Simulation summary

crystal & symmetry & case & method & density of states within about 0.2 eV of the Fermi energy [states/eV per atom] \\
\hline
Sn2Pb3Si3 & Pm & -1.6% (001) biaxial strain & SCAN & 0.393 \\